| Crystal | Space group | Case | Theory | Remark | Aggregate compressional wave velocity V_P [km/s] | Polycrystalline transverse sound velocity [km/s] | Θ_D (elastic) [K] | experimental value |
|---|---|---|---|---|---|---|---|---|
| AuBiAs | P2_13, #198 | - | PET-OMAD-S (machine-learned potential) | - | 3.158 | 1.397 | 163.8 | - |
| TiN | P-6m2 | - | DFT (PBEsol) | - | 9.632 | 5.596 | 871.2 | TiN (Fm-3m): longitudinal speed of sound 9.4 km/s (Brillouin scattering), transverse speed of sound 5.72 km/s (Brillouin scattering), Debye temperature 650 K |
| Mn2Pd3Au3 | Pmmm, #47 | - | DFT (PBEsol) | - | 4.347 | 2.167 | 291.8 | - |
| CdHg3S4 | P-43m, #215 | - | MACE-MPA-0 (machine-learned potential) | - | 3.266 | 1.520 | 170.0 | - |
| TiCo5 | F-43m, #216 | on the lattice of HfCo5 | PET-OMat-S (machine-learned potential) | - | 5.392 | 2.859 | 409.1 | - |
| Ta3Sn | Pm-3n | - | PET-OMat-S (machine-learned potential) | - | 3.926 | 1.565 | 198.4 | - |
| Fe2Al | P-3m1, #164 | - | DFT (LDA) | - | 6.695 | 3.627 | 535.3 | - |
| Na3CaYS4 | P-43m, #215 | - | PET-OMat-S (machine-learned potential) | - | 5.116 | 2.549 | 282.0 | - |
| VWMnGe | F-43m | - | MACE-MPA-0 (machine-learned potential) | not the ground state | 4.164 | 1.653 | 232.9 | - |
| Cu6SnO8 | Fm-3m, #225 | - | MACE-MPA-0 (machine-learned potential) | - | 5.689 | 2.458 | 348.1 | - |
| PdIn | Pm-3m | - | MACE-MPA-0 (machine-learned potential) | - | 3.636 | 1.516 | 195.5 | - |
| MoIr3Mn2 | C2/m, #12 | - | DFT (PBEsol) | not the ground state | 5.248 | 3.095 | 430.5 | - |
| La3ZnO | Pm-3m, #221 | - | MACE-MPA-0 (machine-learned potential) | - | 3.910 | 2.064 | 234.9 | - |
| FeCo2B4 | Immm, #71 | - | DFT (PBEsol) | - | 8.290 | 4.366 | 744.6 | - |
| Li2PtAl | F-43m, #216 | - | PET-OMat-S (machine-learned potential) | - | 4.333 | 2.288 | 317.4 | - |
| zincblende gallium antimonide | - | - | DFT (r2SCAN) | - | 4.145 | 2.404 | 259.0 | longitudinal speed of sound 4.26 km/s (298 K), transverse speed of sound 2.52 km/s, Debye temperature 265 K |